Simulation summary

Task: estimate the PBEsol on rescaled r2SCAN geometries result for F bound to the C vacancy in titanium carbide (TiC) [Fm-3m] (remark: not checked against measurements).
Answer: log10 of the vacancies per host atom needed to trap half of the F (100 °C) -43.8, log10 of the vacancies per host atom needed to trap half of the F (400 °C) -24.0 and log10 of the vacancies per host atom needed to trap half of the F (800 °C) -14.9

Q: What does RPBE on rescaled r2SCAN geometries give for F bound to the W vacancy in tungsten silicide (WSi2) [I4/mmm] (remark: not checked against measurements)?
A: The log10 of the vacancies per host atom needed to trap half of the F (100 °C) is -58.7, the log10 of the vacancies per host atom needed to trap half of the F (400 °C) is -32.5 and the log10 of the vacancies per host atom needed to trap half of the F (800 °C) is -20.4.

Task: estimate the PBEsol on rescaled r2SCAN geometries result for F trapped at a vacancy of Ta in Ta2AlC [P63/mmc] (remark: not checked against measurements).
Answer: log10 of the vacancies per host atom needed to trap half of the F (100 °C) -12.2, log10 of the vacancies per host atom needed to trap half of the F (400 °C) -7.0 and log10 of the vacancies per host atom needed to trap half of the F (800 °C) -4.5